Calculated properties

Compound & Case & Theory & Remark & Nuclear quadrupole coupling constant C_Q of ⁷¹Ga [MHz] & Electric-field-gradient (EFG) asymmetry η \\
\hline
amorphous InGaZnO4 (a-InGaZnO4) & Ga atom (with a share of the trapped electrons; neighbours O at 1.94, 1.95 and 1.97 Å; nearest metal Zn at 2.44 Å; 1.47 Å from the defect) at an O vacancy holding one H (charge -1; as H on metal; the missing O was bonded to 3 In and 1 Ga; nearest metals Ga at 1.5 Å, Zn at 1.9 Å, Ga at 2.2 Å, Zn at 3.2 Å and Ga at 3.3 Å) & LAK on r²SCAN geometries & such values missed their lab check; a learned potential made the glass; metals trap two of the electrons, and in HSE06 such forms are almost never as stable as charge +1; the sign means little, as η is near 1 & 16.2 & 0.95 \\